Computed values

amorphous InGaZnO4 (cooled at 270 K/ps), Ga atom (bonded to 4 O; 3.97 Å from the defect) (the higher in coupling of 2 such) at interstitial H (charge -1; as H on metal; nearest metals Zn at 1.6 Å, In at 1.8 Å, Ga at 2.5 Å, Zn at 3.0 Å and In at 3.2 Å)
functional: LAK on r2SCAN geometries
remark: such values missed their lab check; a learned potential made the glass; usually not the lowest form at this charge
⁷¹Ga C_Q: 17.7 MHz